Boltzmann equation in r²SCAN+U+rVV10 run on TiAlLiO4 [P4_322, #95], temperature: 300 finished: mean lattice thermal conductivity in r2SCAN+U with dispersion forces at 300 K = 8.8 W/(m K), lattice thermal conductivity in its worst direction at 300 K by the Boltzmann equation in r2SCAN+U = 8.61 W/(m K), ratio of the best direction's lattice thermal conductivity to the worst's at 300 K by the Boltzmann equation in r2SCAN+U = 1.07, mean width of the phonons, as a share of their frequency, at 300 K by the Boltzmann equation in r2SCAN+U = 2.38 %, share of the lattice thermal conductivity that is tunnelling between modes at 300 K by the Boltzmann equation in r2SCAN+U = 10.37 %
Boltzmann equation in r²SCAN+U+rVV10 run on α-anhydrous magnesium sulfate, temperature: 300 finished: mean lattice thermal conductivity in r2SCAN+U with dispersion forces at 300 K = 10.71 W/(m K), lattice thermal conductivity in its worst direction at 300 K by the Boltzmann equation in r2SCAN+U = 8.58 W/(m K), ratio of the best direction's lattice thermal conductivity to the worst's at 300 K by the Boltzmann equation in r2SCAN+U = 1.71, mean width of the phonons, as a share of their frequency, at 300 K by the Boltzmann equation in r2SCAN+U = 1.37 %, share of the lattice thermal conductivity that is tunnelling between modes at 300 K by the Boltzmann equation in r2SCAN+U = 2.69 %